First-principles data

hybrid DFT (HSE06) predicts that BiLuSe3 (No. 12) has a calculated bandgap of 1.85 eV.

hybrid DFT (HSE06) gives Sc2Se3 (scandium sesquiselenide) (No. 70) a calculated bandgap of 1.38 eV. Experimentally, Sc2Se3 (Fddd) has a band gap of 2.13 eV.